DFT results

formula, symmetry, theory, D_calc [g/cc], E_compound − E_competing phases [meV per atom], cohesive energy (E_coh) [eV atom⁻¹]
Zn₄PS₂Br, Pc, DFT-r2SCAN, 4.25, 13, 2.82